DFT results

CrTaO₄ (chromium(III) tantalate) (space group Cmmm, no. 65), (100) face, 13.0 Å thick film / DFT-PBE / maximum local spin moment: 2.836 μB
HfZrO₄ (hafnium zirconate) (space group P4̄m2, no. 115), neutral missing Zr atom, +2.4% biaxial (001) strain, 24-atom supercell, elemental reference states / DFT (LDA) (remark: doubtful: it includes the strain energy of another functional's geometry) / formation energy: 17.10 eV